DFT results

Formula  Symmetry  Case  Functional  Result
Lu2Si2O7  Fd-3m  on the lattice of Sc2Si2O7  r2SCAN  hole eff. mass (directional harmonic avg.) 1.324 mₑ
Hf2SSe3  Pm  -  rev-vdW-DF2  me* 0.43 mₑ
Nb3Mo13  Amm2  -2.4% biaxial strain in the (001) plane, other dimensions held  HSE06  calculated band gap Eg 0.0 eV
Ta3NbRu2  C2/m  -  OFR2  DOS near EF (about ±0.4 eV) 0.812 states/eV per atom
SrPdNi4  P-6m2  -  OFR2  magnetization M 0.4 μ_B/atom
Cu2VCl6  R3  -  rev-vdW-DF2  calculated band gap Eg 0.0 eV
C10H14O4Pt  P-1  at 2 GPa  optB88-vdW  me* 2.35 mₑ
MgBe3Se4  P-43m  -1.5% biaxial strain in the (001) plane  B1WC  calculated minimum direct energy gap 3.439 eV; energy difference ΔE with respect to the unstrained lattice 3.070 meV/atom; mean in-plane stress σ∥ (positive = tensile) -1.699 GPa